Simulation summary

[HSE06] SnGeS2Se2, two-dimensional crystal: computed lowest direct bandgap = 1.125 eV
[r²SCAN] Ba3HfTiO7 in I4mm, on the lattice of Sr3HfTiO7: computed lowest direct bandgap = 2.482 eV
[GGA-PBEsol] ScIn2GaO6 in R3, -3% biaxial strain in the (0001) plane: computed lowest direct bandgap = 2.423 eV
[rVV10] Mo2SeTe3 in P3m1: computed lowest direct bandgap = 0.737 eV
[GGA-PBEsol] Ge3Si3N8 in P-6, -2% (0001) biaxial strain: computed lowest direct bandgap = 3.439 eV
[HSE06@PBE] HfWSi2O8 in Imm2, -1% (001) biaxial strain: computed lowest direct bandgap = 1.663 eV
[r²SCAN] PdScSb in F-43m, constrained to the ScNiSb lattice: computed lowest direct bandgap = 1.588 eV
[HSE06@PBE] TaLaBa2O6 in C2/m, ε_biax = +2% in the (001) plane, all other strains zero: computed lowest direct bandgap = 5.453 eV
[GGA-PBEsol] Al3InP2As2 in R3m, under 1 GPa: computed lowest direct bandgap = 1.728 eV
[HSE06@PBE] WMoS4, sheet, +1.5% uniaxial strain in its plane, at right angles to a shortest lattice vector: computed lowest direct bandgap = 2.305 eV
[HSE06@PBE] Zn2Mg3S5 in Immm, -3% axial strain in the [010] direction: computed lowest direct bandgap = 2.183 eV
[PW91] Sn2Zn4SiGeN8 in P1: computed lowest direct bandgap = 1.303 eV